First-principles data

Within r²SCAN, orthorhombic ZrIrIn2 in Cmcm is found to have a principal EFG component Vzz at the Zr site of 11.8 ×10²¹ V/m², an EFG asymmetry (Zr) of 0.41, a magnitude of CQ(Zr) of 50.3 MHz, a highest Zr NQR frequency of 14.6 MHz, a principal EFG component Vzz at the In site of -10.2 ×10²¹ V/m² and an EFG asymmetry (In) of 0.04.
trigonal NaLi2CoH6 in P-3m1 was studied in r²SCAN, where its principal EFG component Vzz at the H site equals 1.02 ×10²¹ V/m², its EFG asymmetry (H) equals 0.34, its magnitude of CQ(H) equals 0.071 MHz and its highest H NQR frequency equals 0.059 MHz.
monoclinic Rb2KInBr6 in P2_1/c was studied in r2SCAN+rVV10, where its principal EFG component Vzz at the Rb site equals -1.76 ×10²¹ V/m², its EFG asymmetry (Rb) equals 0.24, its magnitude of CQ(Rb) equals 5.67 MHz, its highest Rb NQR frequency equals 2.86 MHz, its principal EFG component Vzz at the K site equals 0.47 ×10²¹ V/m² and its EFG asymmetry (K) equals 0.45.
Within r2SCAN+U+rVV10, monoclinic CrP5O15 in Pc is found to have a principal EFG component Vzz at the Cr site of 2.08 ×10²¹ V/m², an EFG asymmetry (Cr) of 0.77, a magnitude of CQ(Cr) of 7.56 MHz and a highest Cr NQR frequency of 4.14 MHz.
monoclinic HAs2PO6 in P2_1/c was studied in r2SCAN+rVV10, where its principal EFG component Vzz at the H site equals 3.25 ×10²¹ V/m², its EFG asymmetry (H) equals 0.10, its magnitude of CQ(H) equals 0.224 MHz, its highest H NQR frequency equals 0.174 MHz, its principal EFG component Vzz at the P site equals -2.59 ×10²¹ V/m² and its EFG asymmetry (P) equals 0.52.
BiCuPdS3 in P212121 was studied in r²SCAN, where its principal EFG component Vzz at the Bi site equals -35.5 ×10²¹ V/m², its EFG asymmetry (Bi) equals 0.53, its magnitude of CQ(Bi) equals 362 MHz, its highest Bi NQR frequency equals 58.9 MHz, its principal EFG component Vzz at the Cu site equals 1.99 ×10²¹ V/m² and its EFG asymmetry (Cu) equals 0.35.
tetragonal MnCuAl2 in P4/mmm was studied in r²SCAN, where its principal EFG component Vzz at the Mn site equals -0.35 ×10²¹ V/m², its EFG asymmetry (Mn) equals 0.00, its magnitude of CQ(Mn) equals 2.77 MHz, its highest Mn NQR frequency equals 0.830 MHz, its principal EFG component Vzz at the Cu site equals 3.16 ×10²¹ V/m² and its EFG asymmetry (Cu) equals 0.00.
orthorhombic ZrGe2 in Fddd was studied in r²SCAN, where its principal EFG component Vzz at the Zr site equals -3.30 ×10²¹ V/m², its EFG asymmetry (Zr) equals 0.41, its magnitude of CQ(Zr) equals 14.1 MHz, its highest Zr NQR frequency equals 4.09 MHz, its principal EFG component Vzz at the Ge site equals -12.0 ×10²¹ V/m² and its EFG asymmetry (Ge) equals 0.42.
Within r2SCAN+rVV10, tetragonal CaYb2SbBr3 in P4/mmm is found to have a principal EFG component Vzz at the Ca site of -4.53 ×10²¹ V/m², an EFG asymmetry (Ca) of 0.00, a magnitude of CQ(Ca) of 4.47 MHz, a highest Ca NQR frequency of 0.958 MHz, a principal EFG component Vzz at the Sb site of -0.005 ×10²¹ V/m² and an EFG asymmetry (Sb) of 0.00.
trigonal SrYAgCl6 in P-31c was studied in r2SCAN+rVV10, where its principal EFG component Vzz at the Ag site equals 0.32 ×10²¹ V/m², its EFG asymmetry (Ag) equals 0.00, its principal EFG component Vzz at the Sr site equals 0.166 ×10²¹ V/m², its EFG asymmetry (Sr) equals 0.00, its magnitude of CQ(Sr) equals 1.22 MHz and its highest Sr NQR frequency equals 0.204 MHz.
BaSeF6 in R-3m was studied in r²SCAN, where its principal EFG component Vzz at the Ba site equals 10.5 ×10²¹ V/m², its EFG asymmetry (Ba) equals 0.00, its magnitude of CQ(Ba) equals 59.9 MHz, its highest Ba NQR frequency equals 30.0 MHz, its principal EFG component Vzz at the Se site equals -0.38 ×10²¹ V/m² and its EFG asymmetry (Se) equals 0.00.
monoclinic Pd8GaSi2 in C2/m was studied in r²SCAN, where its principal EFG component Vzz at the Ga site equals 4.55 ×10²¹ V/m², its EFG asymmetry (Ga) equals 0.27, its magnitude of CQ(Ga) equals 18.8 MHz, its highest Ga NQR frequency equals 9.52 MHz, its principal EFG component Vzz at the Si site equals -0.74 ×10²¹ V/m² and its EFG asymmetry (Si) equals 0.71.
2-MnP4 in P-1 was studied in r²SCAN, where its principal EFG component Vzz at the Mn site equals -6.61 ×10²¹ V/m², its EFG asymmetry (Mn) equals 0.56, its magnitude of CQ(Mn) equals 52.8 MHz and its highest Mn NQR frequency equals 15.0 MHz.
hexagonal HfCuGa in P-6m2 was studied in r²SCAN, where its principal EFG component Vzz at the Cu site equals -0.61 ×10²¹ V/m², its EFG asymmetry (Cu) equals 0.00, its magnitude of CQ(Cu) equals 3.26 MHz, its highest Cu NQR frequency equals 1.63 MHz, its principal EFG component Vzz at the Ga site equals 8.82 ×10²¹ V/m² and its EFG asymmetry (Ga) equals 0.00.
Within r2SCAN+rVV10, monoclinic Ba2LaTe3 in C2/m is found to have a principal EFG component Vzz at the La site of 0.48 ×10²¹ V/m², an EFG asymmetry (La) of 0.45, a magnitude of CQ(La) of 2.40 MHz and a highest La NQR frequency of 0.504 MHz.
Within r²SCAN, monoclinic Sc3NiGa3 in C2/m is found to have a principal EFG component Vzz at the Ni site of 3.15 ×10²¹ V/m², an EFG asymmetry (Ni) of 0.09, a magnitude of CQ(Ni) of 12.3 MHz and a highest Ni NQR frequency of 6.17 MHz.